Computed values

At the DFT-PBEsol level, adsorbed S* on the (111) facet of Cu in Fm$\bar{3}$m (S in a mid-terrace fcc site on unreconstructed vicinal (332), coordinated to 3 terrace Cu, close-packed B-type steps (triangular microfacet), terrace width 11.7 Å, one S per 7.6 Å of step) (remark: converged only to about 0.04 eV) shows a work function change relative to the clean surface of 0.21 eV.